Computed values

compound	case	theory	remark	stable charge with the Fermi level at the VBM of Si [e]	stable charge with the Fermi level at the CBM of Si [e]
O dangling bond (backed by one Si) near the interface of SiO2 on Si(111)	4.2 Å into the amorphous SiO2 from interface 1	TASK	one site in one model; shallow levels aren't counted; the defect moves or rebonds away from this site; a metastable neutral radical may be missing	1	-1
three-coordinated Si dangling-bond site (all three neighbours Si) near the interface of HfO2/SiO2 on a Si(001) substrate	0.7 Å into the Si from interface 4, the lower (001) face of Si against SiO2	HSE06	one site in one model; shallow levels aren't counted	0.00	-1